Computed values

We ran DFT-r2SCAN on BaCo10As6 [Pnma] and found that its density is 7.83 g/cm³, its E_hull (compound itself excluded from the hull) is 60 meV/atom, its crystal binding energy relative to isolated atoms is 4.14 eV atom⁻¹ and its total density of states (TDOS) at EF is 0.46 per eV per atom. We ran DFT-HSE06 on AuInS2 [R-3m] and found that its calculated smallest valence-to-conduction band separation at the same k-point is 2.06 eV and its calculated band-gap energy (incl. SOC) is 1.81 eV. When Mo2N8Re4V3 [P-6m2] is calculated with DFT-r2SCAN, the surface energy of the most stable facet and termination is 1.61 J m⁻² and the WF of the most easily formed facet in its most stable termination is 7.25 eV. When Ga3O12V2Y3 [Ia-3d] is calculated with DFT-HSE06, the calculated VBM–CBM gap is 3.15 eV.